formula	space group	method	result
LiBa2GaO4	P3221	DFT (r2SCAN)	ρ_calc 5.26 g/cc; signed distance to the hull of all other phases (positive above) -32 meV atom⁻¹; cohesive energy of the solid 5.05 eV per atom
Na4Mg2Sn6B9N9Se10S6	P-6m2	r2SCAN+rVV10	ρ_calc 3.88 g/cc; signed distance to the hull of all other phases (positive above) 43 meV atom⁻¹; cohesive energy of the solid 4.83 eV per atom
Co2BeSi	Fm-3m	DFT (r2SCAN)	ρ_calc 6.85 g/cc; signed distance to the hull of all other phases (positive above) -53 meV atom⁻¹; cohesive energy of the solid 4.98 eV per atom; DOS at the Fermi level 0.28 per eV per atom
Ca2YAgAsBr5	P-3m1	r2SCAN+rVV10	ρ_calc 4.24 g/cc; signed distance to the hull of all other phases (positive above) 29 meV atom⁻¹; cohesive energy of the solid 4.12 eV per atom